Computed values

formula & functional & remark & migration barrier of the Al vacancy (along [001]) [eV] & migration barrier of the Al vacancy (along [1-20]) [eV] & migration barrier of the Al self-interstitial (along [001]) [eV] \\
\hline
self-diffusion of aluminum along the Σ5 (210)[001] symmetric tilt boundary in fcc aluminum & PBEsol & the same calculation in r2SCAN missed its lab check & 0.27 & 0.27 & 0.29 \\